Calculations on InTaS₂ [P6₃/mmc, No. 194] with r²SCAN+rVV10 yield a ρ_calc of 7.26 g/cc, a formation energy with respect to competing phases of -37 meV atom⁻¹, a cohesive energy of 5.30 eV per atom and an electronic density of states at the Fermi level N(EF) of 0.35 per eV per atom. Calculations on TiGaGe [Fdd2] (no spin) with DFT-r2SCAN yield a ρ_calc of 6.56 g/cc, a cohesive energy of 4.14 eV per atom and an electronic density of states at the Fermi level N(EF) of 0.63 per eV per atom. With DFT-r2SCAN, we obtain for KNa₂Zn₃P₃ [P6₃/mmc, No. 194] a ρ_calc of 3.25 g/cc, a formation energy with respect to competing phases of 0 meV atom⁻¹ and a cohesive energy of 2.52 eV per atom. Calculations on GeAs [R3m, No. 160] with optB86b-vdW yield a ρ_calc of 5.07 g/cc and an electronic density of states at the Fermi level N(EF) of 0.07 per eV per atom. Measurements on GeAs (tetragonal high-pressure phase (distorted NaCl), quenched, I4mm) find a density of 6.1 g/cm³ (X-ray density). Calculations on La2Au2InSb [I-42d] with DFT-PBE yield a ρ_calc of 8.72 g/cc, a formation energy with respect to competing phases of 28 meV atom⁻¹ and a cohesive energy of 4.13 eV per atom. Calculations on Ge₃C₈F₆ [R3, No. 146] with r²SCAN+rVV10 yield a ρ_calc of 2.78 g/cc, a cohesive energy of 5.76 eV per atom and an electronic density of states at the Fermi level N(EF) of 0.001 per eV per atom. With r²SCAN+U, we obtain for Mn(PO₄)F [P1̄, No. 2] a ρ_calc of 3.59 g/cc and a formation energy with respect to competing phases of 29 meV atom⁻¹. Calculations on SrTaO₂N [P4/mbm, No. 127] with DFT-r2SCAN yield a ρ_calc of 8.05 g/cc and a cohesive energy of 6.67 eV per atom. Calculations on K2(HF)3(HF2)F·H2O [C2/m] with r²SCAN+rVV10 yield a ρ_calc of 1.99 g/cc, a formation energy with respect to competing phases of 54 meV atom⁻¹ and a cohesive energy of 3.55 eV per atom. Calculations on KCaH₃ [Pnma, No. 62] with DFT-r2SCAN yield a ρ_calc of 1.56 g/cc, a formation energy with respect to competing phases of 34 meV atom⁻¹ and a cohesive energy of 2.47 eV per atom. With DFT-r2SCAN, we obtain for TlFe(CO3)2 [R-3c] a ρ_calc of 4.89 g/cc, a formation energy with respect to competing phases of -27 meV atom⁻¹ and a cohesive energy of 5.33 eV per atom. With DFT-r2SCAN, we obtain for Zr₆RuZn₂ [P6̄2c, No. 190] a ρ_calc of 7.15 g/cc, a formation energy with respect to competing phases of 47 meV atom⁻¹, a cohesive energy of 5.08 eV per atom and an electronic density of states at the Fermi level N(EF) of 1.13 per eV per atom. With r²SCAN+rVV10, we obtain for Hf₅Ir₃B [P6₃/mcm, No. 193] a ρ_calc of 15.98 g/cc, a formation energy with respect to competing phases of 137 meV atom⁻¹, a cohesive energy of 7.74 eV per atom and an electronic density of states at the Fermi level N(EF) of 0.89 per eV per atom. With DFT-r2SCAN, we obtain for NiGa₃ [P4/mmm, No. 123] a ρ_calc of 7.52 g/cc, a cohesive energy of 3.37 eV per atom and an electronic density of states at the Fermi level N(EF) of 0.43 per eV per atom. Calculations on Rb₃Mo₂Cl₉ [R3m, No. 160] with DFT-PBE yield a ρ_calc of 3.12 g/cc, a formation energy with respect to competing phases of 9 meV atom⁻¹ and a cohesive energy of 3.44 eV per atom. With r²SCAN+rVV10, we obtain for Cs₂KBiBr₆ [P3̄m1, No. 164] a ρ_calc of 4.01 g/cc, a formation energy with respect to competing phases of 37 meV atom⁻¹ and a cohesive energy of 2.96 eV per atom.